| Compound | Symmetry | System | Method | Remark | Result |
|---|---|---|---|---|---|
| cubic GaPt4Ba | F-43m | - | SCAN+rVV10 | - | density of states N(E) averaged over approximately E_F ± 0.2 eV 0.263 states/eV per atom |
| tetragonal GaAgPtPd | I4/mmm | -2% isotropic strain within the (001) plane | r²SCAN | without LO-TO splitting | highest-frequency Γ mode without LO–TO splitting 230 cm^-1 |
| tetragonal AlGaNSb | P-4m2 | - | r²SCAN | - | mass per unit volume 5.229 g/cm3; average nearest-neighbour interatomic distance 2.162 Å; length of lattice vector a 3.278 Å; length of lattice vector c 13.74 Å; mean bond length between the Sb site and its 4 nearest neighbours 2.886 Å |
| cubic PdYLiGe | F-43m | - | SevenNet-0 (machine-learned potential) | - | volume 17.5 Å3/atom |
| rhombohedral IrMn3Hf2 | R-3m | -1% isotropic strain within the (11-20) plane | HSE | not the ground state | theoretical band gap 0.00 eV |
| hexagonal BeNaP | P63/mmc | - | DD-r2SCANH | - | theoretical band gap 2.54 eV |
| tetragonal Zr3SiO8 | I-42m | - | DFT-LDA | - | theoretical minimum direct energy gap 4.089 eV |
| TiPTe | Immm | on the lattice of TiPSe | HSE | - | density of states N(E) averaged over approximately E_F ± 0.2 eV 0.074 states/eV per atom |